Simulation summary

## bare gold (111) substrate, band of the umbrella of CH3 bonded to Si (3 modes per cell) at the reacting site after the step SiMe3(NMe2) → SiMe3* + NMe2*, lateral cell size 1.2 nm²
rev-vdW-DF2 results
remark: not checked against measurements; the real surface's full reconstruction is left out; the product may have lower forms
out-of-plane IR intensity per cell: 0.8 km/mol

## SiO2(101) (α-cristobalite, 4.9 single silanols/nm²), band of the Si-O stretch of O bonded to Mg and Si (the lower in wavenumber of 2 such; one mode per cell) at the reacting site before the step Mg-O-H* + Hf(NMe2)4 → Mg-O-Hf(NMe2)3* + HNMe2 (earlier: MgCp2 binds at O-H and loses Cp as CpH, then H2O replaces the grafted group's Cp with OH, releasing CpH), lateral cell size 1.6 nm²
r2SCAN+rVV10 results
remark: not checked against measurements; other bonds also changed, which the equation doesn't show
out-of-plane IR intensity per cell: 91 km/mol

## (0001) surface of β-Si3N4 bearing 6.0 NH2 and 6.0 NH per square nanometer, band of the bend of NH bonded to two Si (the highest in wavenumber of 3 such; one mode per cell) at the reacting site after the step N-HfCl3* + NH3 → N-HfCl2(NH2)* + HCl (earlier: HfCl4 binds at N-H and loses Cl as HCl), lateral cell size 1.5 nm²
r2SCAN+rVV10 results
remark: not checked against measurements; the product may have lower forms
out-of-plane IR intensity per cell: 0.0 km/mol

## (2×1)-reconstructed Ge(100) surface with each dimer atom capped by a single H, band of the C-H stretch of CH3 bonded to N (the higher in wavenumber of 2 such; one mode per cell) at the reacting site after the step Ge-H* + Hf(NEtMe)4 → Ge-NEtMe* + HfH(NEtMe)3, lateral cell size 1.3 nm²
r2SCAN+rVV10 results
remark: not checked against measurements; the product may have lower forms
out-of-plane IR intensity per cell: 21 km/mol

## HfO2(001) (monoclinic, hydroxylated, 7.6 bridging OH/nm²), band of the O-H stretch of hydrogen-bonded OH bonded to two Hf (one mode per cell) at the reacting site before the step O-H* + O-MoO2Cl* → (O)2MoO2* + HCl (earlier: MoO2Cl2 binds at O-H and loses Cl as HCl), lateral cell size 1.1 nm²
rev-vdW-DF2 results
remark: not checked against measurements
out-of-plane IR intensity per cell: 2.2 km/mol

## bare tungsten (110) substrate, band of the W-O stretch of O bonded to Mo and W (mixed with the Mo-O stretch of O bonded to Mo and W; one mode per cell) at the reacting site after the step MoO2Cl2 → MoOCl2* + O*, lateral cell size 1.1 nm²
rev-vdW-DF2 results
remark: not checked against measurements; the product may have lower forms
out-of-plane IR intensity per cell: 1.7 km/mol

## bare Mo(110), band of the rock of CH3 bonded to C (mixed with the twist of CH2 bonded to C and Zn; the 5th highest in wavenumber of 5 such; one mode per cell) at the reacting site after the step ZnEt2 → ZnEt* + Et*, 1.1 nm² cell
PBEsol results
remark: not checked against measurements; the product may have lower forms
out-of-plane IR intensity per cell: 0.1 km/mol

## bare α-Al2O3(0001), band of the Al-O stretch of O bonded to two Al and Hf (mixed with the Al-O stretch of O bonded to three Al and Hf; one mode per cell) at the reacting site before the step HfCl3* → HfCl2* + Cl* (earlier: HfCl4 dissociates at its bond to Cl), 1.4 nm² cell
r2SCAN+rVV10 results
remark: not checked against measurements; other bonds also changed, which the equation doesn't show; less sure, as it couples to atoms that were held
out-of-plane IR intensity per cell: 60 km/mol

## bare ruthenium (0001) substrate, band of the antisymmetric Si-Cl stretch of Cl bonded to Ru and Si (one mode per cell) at the reacting site after the step SiCl4 → SiCl3* + Cl*, lateral cell size 1.0 nm²
r2SCAN+rVV10 results
remark: not checked against measurements; the product may have lower forms
out-of-plane IR intensity per cell: 0.0 km/mol

## (2×1)-reconstructed Si(100) surface with each dimer atom capped by a single H, band of the skeletal bend at C bonded to three C and N (mixed with the rock of CH3 bonded to C; skeletal bend at Mo bonded to three N and Si; the higher in wavenumber of 2 such; one mode per cell) at the reacting site after the step Si-H* + Mo(NtBu)2(NMe2)2 → Si-Mo(NtBu)2(NMe2)* + HNMe2, lateral cell size 1.2 nm²
rev-vdW-DF2 results
remark: not checked against measurements; the product may have lower forms
out-of-plane IR intensity per cell: 0.0 km/mol

## amorphous InGaZnO4 with 6.9 OH per nm², band of the Ga-O stretch of OH bonded to Ga (mixed with the bend of OH bonded to two Zn; the lower in wavenumber of 2 such; 2 modes per cell) at the reacting site before the step O-H* + AlMe3 → O-AlMe2* + CH4, 1.2 nm² cell
PBEsol results
remark: not checked against measurements; one small patch, and a learned potential made the glass
out-of-plane IR intensity per cell: 31 km/mol

## GaN(10-10) with 1 ML NH2 atop surface Ga and 1 ML H atop surface N (one per site), band of the Ga-N stretch of NH2 bonded to Ga (4 modes per cell) at the reacting site before the step N-H* + HfCl4 → N-HfCl3* + HCl, lateral cell size 1.0 nm²
PBEsol results
remark: not checked against measurements; rough, from few k-points
IR intensity per cell summed over both in-plane directions: 260 km/mol

## hydroxylated h-La2O3(0001) slab carrying 10.0 OH groups per nm², band of the Hf-O stretch of O bonded to Hf and three La (mixed with the La-O stretch of O bonded to Hf and three La; one mode per cell) at the reacting site before the step O-H* + O-HfCl3* → (O)2HfCl2* + HCl (earlier: HfCl4 binds at O-H and loses Cl as HCl), lateral cell size 1.2 nm²
PBEsol results
remark: not checked against measurements; one of several forms of this termination
out-of-plane IR intensity per cell: 83 km/mol

## bare aluminum (111) substrate, band of the antisymmetric C-H stretch of CH3 bonded to Si (the higher in wavenumber of 2 such; 2 modes per cell) at the reacting site after the step SiMe3(NMe2) → SiMe3* + NMe2*, lateral cell size 1.1 nm²
PBEsol results
remark: not checked against measurements; the product may have lower forms
out-of-plane IR intensity per cell: 0.4 km/mol